Calculated properties

Formula	Symmetry	Case	Theory	Remark	Gallium-69 contact hyperfine constant [MHz]	Ga-69 dipolar hyperfine constant A$_{dip}$ (A∥ = A$_{iso}$ + 2A_dip) [MHz]
wurtzite GaN	P63mc	Ru on Ga's site, charge 0, spin 1/2, about Cs symmetry, nucleus: Ga with 4 N at 1.93 to 1.96 Å, 6.39 Å from the atom with the most spin, mean of 2 alike	DD-PBE0 on HSE06 geometries	the isotropic part lacks core polarization	12.3	0.54